Calculated properties

Q: What does PBEsol+DMFT give for cubic VRuIrGa (space group F4̄3m)?
A: The max. long-lived d moment (PM state) is 0.828 μB, the maximum equal-time d-shell moment is 1.941 μB and the quasiparticle mass enhancement 1/Z is 1.699.

Q: What does HSE06 hybrid DFT give for rhombohedral SnSi₇ (space group R3) (+1.5% (0001) biaxial strain)?
A: The atomic volume is 19.8 Å^3/atom.

Task: estimate the HSE06 hybrid DFT result for tetragonal Ba₂SH₂ (space group I4/mmm).
Answer: atomic volume 22.7 Å^3/atom

Task: estimate the DSH+SOC result for monoclinic Na₃AgAu₂C₆ (space group C2/m).
Answer: computed electronic band gap 2.63 eV

Task: estimate the HSE06 hybrid DFT result for cubic Fr₂TlScCl₆ (space group Fm3̄m).
Answer: bulk elastic modulus 18 GPa

Q: What does DFT (PBEsol) give for monoclinic NiTi (uniaxial [100] strain of +2%, laterally clamped) (remark: without LO-TO splitting)?
A: The maximum zone-center phonon frequency (no LO-TO splitting) is 246 1/cm.

Q: What does PET-OMat-S (machine-learned potential) give for tetragonal AgIn₂AsSe₂ (space group I4̄m2)?
A: The frequency of the lowest Γ-point optical mode (negative values denote imaginary frequencies) is 34.36 1/cm, the lattice thermal conductivity at 300 K, averaged over x, y and z is 2.136 W m⁻¹ K⁻¹, the in-plane (⊥ c) lattice thermal conductivity at 300 K is 2.485 W m⁻¹ K⁻¹, the c-axis phonon thermal conductivity κ_ph at T = 300 K is 1.438 W m⁻¹ K⁻¹ and the average κ_L at 300 K (isotopically pure) is 2.143 W m⁻¹ K⁻¹.

Task: estimate the r2SCAN meta-GGA result for rhombohedral Ba₄MgS₅ (space group R3̄m) (constrained to the Ba₄MgSe₅ lattice).
Answer: frequency of the lowest Γ-point optical mode (negative values denote imaginary frequencies) -101.6 1/cm, average ε_∞ 4.500, directionally averaged long-wavelength refractive index 2.121 and n_e − n_o -0.002

Task: estimate the PET-MAD-S 1.6 (machine-learned potential) result for BaSrPCl (space group R3m).
Answer: Hill-averaged shear modulus G_H 18.11 GPa, E_VRH 44.67 GPa, elastic constant C11 58.11 GPa, elastic constant C12 16.60 GPa, elastic constant C13 16.13 GPa and elastic constant C33 40.64 GPa

Task: estimate the B3LYP result for delafossite YCuO2 (space group R-3m) (+0.8% biaxial strain in the (0001) plane).
Answer: computed minimum vertical band gap 4.705 eV

Q: What does r2SCAN+D3(BJ) give for tetragonal CdHgZn₂Te₄ (space group I4̄)?
A: The atomic volume is 31.2 Å^3/atom.

Task: estimate the r2SCAN meta-GGA result for monoclinic Li₂ThGeS₄ (space group P2/m).
Answer: directionally averaged hole effective mass (harmonic mean) 0.397 m_e and maximum phonon frequency at Γ (simulation cell) 308.9 1/cm

Q: What does r2SCAN meta-GGA give for rhombohedral CsNaLiAs (space group R3m)?
A: The computed minimum vertical band gap is 0.386 eV.

Task: estimate the r2SCAN+D3(BJ)-ATM result for monoclinic Y₂InCu₃O₆ (space group C2/m).
Answer: m_e* 0.75 m_e

Q: What does PBEsol+D3(BJ) give for CdI2-type silicon disulfide (space group P3̄m1) (-0.5% axial strain in the [112̄0] direction)?
A: The strain energy is 0.283 meV/atom and the stress along the uniaxial loading direction (positive for tension) is -1.099 GPa.

Q: What does HSE06 hybrid DFT give for tetragonal HfNb₂N (space group P4/nmm) (+3% (001) biaxial strain)?
A: The frequency of the lowest Γ-point optical mode (negative values denote imaginary frequencies) is 70.55 1/cm.

Task: estimate the DFT (PBEsol) result for triclinic Sc₃AuO₆ (space group P1̄).
Answer: θ_D from elastic constants 518.5 K

Task: estimate the HSE06 hybrid DFT result for Al6As5Sb (space group P-4m2) (at 1 GPa).
Answer: computed minimum vertical band gap 1.707 eV

Task: estimate the r2SCAN meta-GGA result for monoclinic GaAl₃N₄ (space group C2/m) (pressure: 8 GPa).
Answer: frequency of the lowest Γ-point optical mode (negative values denote imaginary frequencies) 214.7 1/cm, lattice thermal conductivity at 300 K, averaged over x, y and z 34.50 W m⁻¹ K⁻¹ and average κ_L at 300 K (isotopically pure) 34.83 W m⁻¹ K⁻¹

Measurements on HfB2 (P6/mmm) find a formation enthalpy of -80 kcal/mol, or -1.16 eV/atom (298 K).
Q: What does HSE06 hybrid DFT give for AlB2-type hafnium diboride (space group P6/mmm) (remark: doubtful: it includes the strain energy of another functional's geometry)?
A: The heat of formation is -1.09 eV per atom.

Task: estimate the RS-DDH result for tetragonal Ba₂SiO₄ (barium orthosilicate) (space group I4/mmm).
Answer: computed electronic band gap 5.06 eV

Q: What does PBEsol+DMFT give for Pt2Mo-type VNi₂ (-0.8% (010) biaxial strain)?
A: The max. long-lived d moment (PM state) is 0.214 μB, the maximum equal-time d-shell moment is 1.897 μB and the quasiparticle mass enhancement 1/Z is 1.393.

Task: estimate the AM05 result for rhombohedral Ni₅Pb (space group R32).
Answer: net magnetization 0.07 μB/atom

Task: estimate the r2SCAN+D3(BJ) result for N (space group Immm) (remark: doubtful: two programs disagree under rev-vdW-DF2).
Answer: atomic volume 19.5 Å^3/atom

Task: estimate the MACE-MPA-0 (machine-learned potential) result for orthorhombic La₃Zn₂Sn₂ (space group Immm).
Answer: bulk elastic modulus 51 GPa

Task: estimate the r2SCAN meta-GGA result for triclinic AgZnVS₃O (space group P1) (remark: doubtful: this method may have relaxed the cell to another structure than the given one).
Answer: computed electronic band gap 0.72 eV

Task: estimate the MACE-MPA-0 (machine-learned potential) result for L12 MnNi₃ (space group Pm3̄m) (-0.8% (001) biaxial strain).
Answer: frequency of the lowest Γ-point optical mode (negative values denote imaginary frequencies) 191.8 1/cm

Task: estimate the HSE06 hybrid DFT result for YTiB4 (space group Pmmm).
Answer: DOS near E_F (about ±0.4 eV) 0.179 states/eV per atom

Q: What does PET-OMAD-S (machine-learned potential) give for orthorhombic Mg₂Cd₃S₄Se (space group Imm2) (+0.75% (001) biaxial strain)?
A: The atomic volume is 24.6 Å^3/atom.

Q: What does r2SCAN meta-GGA give for PbCu2SiSe2Te2 (space group C2)?
A: The atomic volume is 26.0 Å^3/atom.

Task: estimate the DFT (PBEsol) result for rhombohedral Ga₅N₃P₂ (space group R3m).
Answer: atomic volume 14.6 Å^3/atom

Q: What does DFT (PBEsol) give for tetragonal B₂NP (space group P4̄m2)?
A: The heat of formation is -0.38 eV per atom.